Calculated properties

Compound	Symmetry	Case	Theory	Result
tetragonal La5BaTe8	I-4, no. 82	-	r2SCAN+rVV10	shear modulus μ 26 GPa; Young modulus 67 GPa
orthorhombic WRa3N4	Pbca, no. 61	-	r²SCAN	E_form -1.0 eV per atom
orthorhombic Zn2ZrGe2	Cmcm, no. 63	(1 5 1) face	r²SCAN	surface energy γ 1.0 J m-2
orthorhombic Nb5B6	Cmmm, no. 65	(1 5 1) face	r²SCAN	surface energy γ 3.1 J m-2
rhombohedral TaCu3Se3S	R3m, no. 160	(10-11) face	r²SCAN	surface energy γ 0.5 J m-2
trigonal GaCaGeH	P3m1, no. 156	-	HSE	computed smallest direct band-gap energy Eg,dir 1.78 eV; computed Eg (with SOC) 0.89 eV
cubic AlGd3N	Pm-3m, no. 221	-	r²SCAN	net magnetic moment μ 4.4 μB/atom
tetragonal ZrHf4C4	I4/m, no. 87	-	r²SCAN	E_form -1.0 eV per atom
cubic AlTb3C	Pm-3m, no. 221	(3 1 0) face	r2SCAN+rVV10	surface energy γ 1.5 J m-2
orthorhombic V3NbTa4	Pmmm, no. 47	-	r²SCAN	compression modulus 166 GPa
tetragonal Ag4Mg5	I4/mmm, no. 139	-	r²SCAN	net magnetic moment μ 0.0 μB/atom
Cu6MoO8	Pm-3	-	HSE	computed bandgap 2.5 eV
double perovskite ReCaSr2O6	-	-	r²SCAN	mean atomic volume 14 A^3/atom
hexagonal SnMg7	P-6m2, no. 187	-	r²SCAN	{0001} Wulff area fraction 22.2 %
orthorhombic InHg2CuS4	Pmn21, no. 31	(0 1 0) face	r²SCAN	surface energy γ 0.2 J m-2
hexagonal SnZrSc	P63/mmc, no. 194	-	r²SCAN	compression modulus 90 GPa